Calculated properties

## (1 0 0)-oriented LuInI4 surface (C2/m)
r²SCAN+rVV10 results
semilocal IP: 5.37 eV
electron affinity χ from a semilocal functional: 3.80 eV

## KCuMn2O6 (P-31m), neutral V_O
r²SCAN+U results
vacancy-induced change in total magnetic moment: 2 Bohr magnetons

## TlGaF6 (R-3)
r²SCAN results
average electron effective mass: 0.59 m_e

## AlB2-type ScB2 (P6/mmm)
GGA-PBE results
E_f: -0.84 eV atom⁻¹
lab value: formation enthalpy = -307 kJ/mol, or -1.061 eV/atom (AlB2 type, solution calorimetry)

## Na3NbI2F6 (P-3)
r²SCAN+rVV10 results
density ρ: 3.54 g/cc
energy relative to the most stable decomposition products: 21 meV/atom
crystal binding energy relative to isolated atoms: 4.25 eV atom⁻¹

## Sr2PBr (R-3m)
r²SCAN+rVV10 results
E_f: -1.83 eV atom⁻¹

## BiHgO2Cl (Cmcm)
r²SCAN+rVV10 results
atomic volume: 18.0 A^3/atom

## B2SeS (P2/m)
rev-vdW-DF2 results
magnetic moment per atom: 0.00 μB/atom

## (1 1 0)-oriented TaTc surface (Pm-3m)
r²SCAN+rVV10 results
surface energy: 3.57 J/m²

## BaMg2Bi2 (P-3m1)
HSE results
E_f: -0.77 eV atom⁻¹

## PbThI6 (P-31c), Tl_Pb
the study of a defect (r²SCAN+rVV10, against HSE06's band edges, with one trapped carrier's self-interaction removed) results
energy of formation of the defect with the Fermi energy at the gap centre, in the growth limit that favours it: 0.69 eV
peak emission energy Eem: 1.76 eV
classical capture barrier: 1.87 eV

## CeZr2Mo6 (P-3m1)
GGA-PBE results
E_f: -0.01 eV atom⁻¹

## HfSi2PoO8 (I-4)
HSE results
calculated band gap: 5.62 eV

## Ca3Mg4Si4 (I4/mmm)
r²SCAN results
atomic volume: 22.4 A^3/atom

## Hf2Ag (I4/mmm)
r²SCAN+rVV10 results
magnetic moment per atom: 0.00 μB/atom

## Y2Co (I4/mcm)
r²SCAN results
density ρ: 5.40 g/cc
energy relative to the most stable decomposition products: 85 meV/atom
crystal binding energy relative to isolated atoms: 4.32 eV atom⁻¹
total density of states (TDOS) at EF: 0.81 per eV per atom

## Ba3PN (P2_1/c)
r²SCAN+rVV10 results
atomic volume: 29.6 A^3/atom

## BeGa2O4 (I-42d)
r²SCAN results
magnetic moment per atom: 0.00 μB/atom

## ScCF (C2/m)
r²SCAN+rVV10 results
magnetic moment per atom: 0.00 μB/atom

## LaNi2As2 (P4/nmm), (100) surface, no spin
GGA-PBE results
surface energy: 0.94 J/m²

## (0 0 1)-oriented Ti2Ta surface (I4/mmm)
GGA-PBE results
work function φ: 3.24 eV

## CsCuTiBr6 (P1)
the learned potential PET-MAD, at its own relaxed structure and not DFT's results
MLIP-relaxed volume: 31.71 A^3/atom
MLIP formation energy of the MLIP-relaxed structure: -1.326 eV atom⁻¹
distance to the convex hull for the structure optimised solely with a machine-learnt potential: 17 meV/atom

## (11-20)-oriented YOs3B2 surface (P6/mmm)
GGA-PBE results
work function φ: 4.46 eV

## vacancy-ordered double perovskite Rb2SnBr6 (Fm-3m), neutral Br vacancy, Br-rich
r²SCAN+rVV10 results
formation energy: 1.69 eV